With r²SCAN, we obtain for Ba3 Ca1 Cu1 (space group Pm$\bar{3}$m) a permittivity at 633 nm (ε1) of -8.0 and a permittivity at 633 nm (ε2) of 6.1.

Calculations on Eu2O2Te (space group I4/mmm) with r²SCAN yield a permittivity at 633 nm (ε1) of 1.9 and a permittivity at 633 nm (ε2) of 0.42.

Calculations on Be2 Tl1 Zr2 (space group Cmmm) with r²SCAN yield a permittivity at 633 nm (ε1) of 4.6 and a permittivity at 633 nm (ε2) of 19.

With r²SCAN+rVV10, we obtain for Bi5 Li1 Na4 (space group P4/mmm) a permittivity at 633 nm (ε1) of -12 and a permittivity at 633 nm (ε2) of 1.3.

With r²SCAN, we obtain for Mg1 Sc1 Zr6 (space group Amm2) a permittivity at 633 nm (ε1) of -0.85 and a permittivity at 633 nm (ε2) of 24.

With r²SCAN, we obtain for In1 Rh1 Ti1 Zn1 (space group F$\bar{4}$3m) a permittivity at 633 nm (ε1) of 2.4 and a permittivity at 633 nm (ε2) of 21.

Calculations on Ag1 Au4 Sr1 (space group F$\bar{4}$3m) with r²SCAN yield a permittivity at 633 nm (ε1) of -9.3 and a permittivity at 633 nm (ε2) of 11.

With r²SCAN+rVV10, we obtain for PdTi2Se6 (space group C2/m) a permittivity at 633 nm (ε1) of 9.4 and a permittivity at 633 nm (ε2) of 8.2.

With r²SCAN, we obtain for Ag1 Au6 Pd1 (space group Amm2) a permittivity at 633 nm (ε1) of -9.0 and a permittivity at 633 nm (ε2) of 10.

Calculations on Au1 Ba3 Ca1 (space group Pm$\bar{3}$m) with r²SCAN yield a permittivity at 633 nm (ε1) of -7.9 and a permittivity at 633 nm (ε2) of 5.1.

Calculations on Y3Ir2Ga (space group P4/mmm) with r²SCAN yield a permittivity at 633 nm (ε1) of -6.6 and a permittivity at 633 nm (ε2) of 13.

With r²SCAN, we obtain for In8 Mg4 Pd3 (space group P$\bar{4}$m2) a permittivity at 633 nm (ε1) of -29 and a permittivity at 633 nm (ε2) of 14.